bare monoclinic ZrO2(-111), reaction SiCl3* → SiCl2* + Cl* (further dissociation; following Si2Cl6 → SiCl3* + SiCl3*; the grafted Si is bonded to one O of the surface; SiCl3 = trichlorosilyl), 1.33 nm² cell / r2SCAN+rVV10 (remark: the saddle covers only part of the step) / TS distance between the Cl and Zr atoms that become bonded: 4.30 angstrom / TS distance between the Si and O atoms that become bonded: 2.14 angstrom / transition-state interatomic distance of the Si–Cl bond broken in the reaction: 2.13 angstrom / lower-bound estimate of the transition structure's imaginary frequency: 190 1/cm